Compound  Case  Method  Remark  Mean M–(μ_2-O) bond distance on the face with negative bound charge [Å]  ⟨q_Bader⟩ of O bound to 2 cations at the P− face [e]  Mean M–(μ_4-O) bond distance on the face with negative bound charge [Å]  ⟨q_Bader⟩ of O bound to 4 cations at the P− face [e]
isolated slab with 4 metal-atom layers built from bulk ferroelectric Pca21 Hf0.5Zr0.5O2 in the (100) orientation  alternating hafnium and zirconium planes, polar c axis, lattice relaxed in the film plane, areas taken as cut, both faces bare and named by the polarization as cut  r2SCAN+rVV10  not checked against measurements; the film left that phase as it relaxed, and what it became depends on the search  1.97  -1.24  2.21  -1.37